First-principles data

According to r2SCAN, for the best-conducting or the mean polarisation, Nb2N3 [Pnma] (remark: above a zero of ε1 at 0.76 eV that is too damped to count) has a lowest plasmon energy ħω_p (highest-conductivity or averaged polarization) of 13.81 eV. At the r2SCAN, from the optical spectrum level, Ba7Bi8O24 [Pm-3m] shows an intraband plasma energy ħω_p of 3.72 eV. According to HSE, Sr2Ga2O5 [Pbca] has a theoretical bandgap energy of 4.8 eV. At the r²SCAN level, the (213) surface of AgCuHgGeTe4 [I-4] shows a γ_surf of 0.3 J/m^2. According to HSE, CuHg2AlTe4 [I-42m] has a theoretical minimum direct band gap of 0.96 eV, a density ρ of 6.65 g/cm3 and an E_compound − E_competing phases of 10 meV/atom. At the r²SCAN level, corundum-type Mg4Ta2O9 [P-3c1] shows a heat of formation of -3.1 eV atom⁻¹. At the r²SCAN level, a NaLi3Be2F8(100) slab [Ima2] (remark: may be polar) shows a γ_surf of 1.2 J/m^2. At the HSE level, HgZn2Be7Te10 [C2] shows a theoretical bandgap energy of 2.4 eV. According to PBE0, KNaMg2H2F4 [Immm] has a theoretical bandgap energy of 7.6 eV. According to HSE, BiScO4 [P2/c] has a theoretical bandgap energy of 2.8 eV. At the r²SCAN level, Mg2AgB3 [P-3m1] shows a room-temperature resistivity of 11 micro-ohm cm. According to Boltzmann equation in r2SCAN+rVV10, K2HgZn2GeTe6 [C2/c] (temperature: 300) has an average κL at 300 K (BTE, r2SCAN) of 0.25 W m-1 K-1, a smallest principal value of the lattice thermal conductivity tensor at 300 K from the Boltzmann transport equation with r²SCAN of 0.18 W m-1 K-1, a ratio of κL in the most conductive direction to that in the least conductive at 300 K (Boltzmann transport, r²SCAN) of 1.67, a mean phonon Γ/ω (r2SCAN+vdW, 300 K) of 7.2 % and a relative coherence contribution to the lattice thermal conductivity at 300 K (dispersion-corrected r2SCAN) of 62 %. According to r²SCAN, Lu3O4F [C2/m] (temperature: 300) has a r2SCAN-BTE orientationally averaged lattice thermal conductivity at 300 K in the isotopically pure limit of 2.11 W m-1 K-1, a fractional four-phonon contribution to the inverse lifetime of heat-carrying phonons at 300 K from Boltzmann transport theory at the r2SCAN level of 11.9 % and a Λ at κ_cum/κL = 0.5 (r2SCAN phonon BTE, 300 K) of 13.0 nm. According to r²SCAN, the (110) surface of D022 TaAl3 [I4/mmm] has a γ_surf of 2.0 J/m^2. At the r²SCAN level, Y4BiTiTe4 [I4/m] shows a density ρ of 6.43 g/cm3, an E_compound − E_competing phases of 145 meV/atom, a cohesive energy per atom of 4.51 eV atom⁻¹ and a D(EF) of 0.65 per eV per atom. At the r2SCAN+U level, cobalt pyrovanadate [P-1] shows a theoretical minimum direct band gap of 1.97 eV.